[DFT (PBEsol)] La5Sb3 (#193), gallium atom occupying an antimony lattice site, 1 in 12: substitution energy = 1.89 eV